We ran r2SCAN on Zr4CrN5 (space group Immm) and found that its density of states within about 0.4 eV of the Fermi energy is 0.290 states/eV per atom, its spin polarization P close to the Fermi level is -0.07 % and its highest spin magnetic moment among all atomic sites is 2.555 Bohr magnetons.
We ran PBEsol on the (11-20) surface of MnFePtNi (space group R3m) (8.0 Å film) (remark: not the ground state) and found that its calculated VBM–CBM gap is 0.0 eV.
We ran GLLB-SC on a freestanding sheet of ordered GaSe0.5S0.5 (space group P63mc) (2-layer slab) and found that its directional harmonic mean hole mass ⟨1/mh*⟩⁻¹ is 3.597 m0.
When indium-site cadmium (site 4 of 4) in In2AlSb3 (space group P3m1) (on 1 of 12 sublattice sites) is calculated with PBEsol, the ΔE_sub is 0.4 eV.
We ran PBEsol on a (001) slab of ordered Ge0.5Si0.5O2 (space group P21) (14.1-Å-thick slab) and found that its calculated Eg^dir is 2.866 eV.
We ran HSE06 on a neutral vacant selenium site (next to 1 Bi and 5 Sb) in a sheet of BiSb3Se3Te3 (20-atom simulation cell) (remark: doubtful) and found that its ionization energy is 4.5 eV.
When a neutral selenium interstitial in ordered WSe1.25Te0.75 (space group Cm) (24-atom simulation cell) is calculated with HSE06@PBE (remark: doubtful: the cells may differ in a second way, such as a distortion that only some of them made, so their differences needn't come from the stated change), the calculated largest gap near EF is 0.788 eV and the calculated HOMO-LUMO gap is 0.788 eV.
We ran rev-vdW-DF2 on a sheet of WMoTe4 (space group Pmn21) (2 layers) and found that its work function φ is 4.7 eV.
When a (11-20) slab of VN (space group P63mc) (8.9-Å-thick slab) is calculated with PBE, the work function φ is 3.9 eV. Measurements on VN (Fm-3m) find a work function of 2.75 eV (thermionic emission).
We ran r2SCAN on rock salt ScAs and found that its density of states within about 0.4 eV of the Fermi energy is 0.113 states/eV per atom.
We ran MACE-MPA-0+D3(BJ) (machine-learned potential) on a (001) slab of beta-PtI2 (10.0-Å-thick slab) and found that its surface formation energy is 0.6 J/m2.
When a (110) slab of ordered Ta0.5Nb0.5C (space group P4/mmm) (8.9-Å-thick slab) is calculated with PBEsol, the density of states within about 0.2 eV of the Fermi energy is 0.383 states/eV per atom.
When a freestanding sheet of MoSeTe (space group Cm) (2-layer slab) is calculated with r2SCAN+rVV10 (remark: doubtful), the average electron effective mass is 0.54 m0.
When a (11-20) slab of ordered Ga0.5Al0.5P (space group P3m1) (3.9-Å-thick slab) is calculated with PBE+D3(BJ) (remark: doubtful: it includes the strain energy of another functional's geometry), the surface formation energy is 0.9 J/m2.
When ordered Ru2Ge0.5Si0.5 (space group Pmn21) is calculated with PBEsol, the density ρ is 10.57 g/cm3, the avg. NN distance rNN is 2.462 Å, the length of lattice vector a is 4.034 Å, the b-axis length is 5.281 Å, the unit-cell edge length c is 7.449 Å and the average bond length from Ru to its 13 closest atoms is 2.713 Å.
When B6N3AsP2 (space group P31m) is calculated with PBE, the calculated VBM–CBM gap is 0.5 eV.